DFT results

Ge2H6 adsorbed on dried amorphous SiO2, with strained, exposed Si and 1.4 free OH per nm² (1.45 nm² cell, gas at 10 Pa) was studied in transition-state theory on ωB97M-V//r2SCAN+rVV10 (remark: not checked against measurements; one patch of a glass that a learned potential made; the slab has a lower form), where its lg θeq for molecular adsorption at 250 °C, with no reactions considered equals -7.1. (ethylcyclopentadienyl)(pyrrolyl)ruthenium adsorbed on a-Si₃N₄ slab terminated by NH₂ (4.3 nm⁻²) and NH (4.3 nm⁻²) (1.16 nm² cell, gas at 10 Pa) was studied in transition-state theory on ωB97M-V//r2SCAN+rVV10 (remark: not checked against measurements; one patch of a glass that a learned potential made; the slab has a lower form), where its lg θeq for molecular adsorption at 250 °C, with no reactions considered equals -4.7. Pentakis(dimethylamido)tantalum adsorbed on a full inhibitor layer of aniline (bound by aniline → C6H6N* + ½ H2; 2.0 per nm²), less one molecule per cell, on bare W(110) (1.48 nm² cell, gas at 10 Pa) was studied in transition-state theory on optB88-vdW//r2SCAN+rVV10 (remark: not checked against measurements; with estimated vibrations), where its lg θeq for molecular adsorption at 250 °C, with no reactions considered equals -3.9. Within transition-state theory on optB88-vdW//r2SCAN+rVV10, tetrakis(dimethylamido)hafnium adsorbed on a full inhibitor layer of hexanethiol (bound by HexSH → C6H13S* + ½ H2; 5.7 per nm²) on bare Ru(0001) (1.57 nm² cell, gas at 10 Pa) (remark: not checked against measurements; with estimated vibrations) is found to have a lg θeq for molecular adsorption at 250 °C, with no reactions considered of -9.6.